Simulation summary

Compound, Space group, System, Functional, Electron affinity [eV]
matlockite-type SrFCl, P4/nmm, "(100) surface, 4.2 Å film", r2SCAN+D3(BJ)-ATM+SOC, 1.68